First-principles data

Crystal  Space group  System  Functional  Remark  Surface energy σ [J/m^2]
Ti2Mo2N3  I4/mmm  (100) surface, 4.2 Å film  vdW-DF3-opt1  doubtful: it includes the strain energy of another functional's geometry  1.98